- SSeSnSr in P4/mmm, No. 123: PET-OMat-S (machine-learned potential) formation enthalpy -1.24 eV per atom
- gamma-Nb4N3 in I4/mmm: hybrid DFT (HSE06) DOS within ~0.2 eV of E_F 0.307 states/eV per atom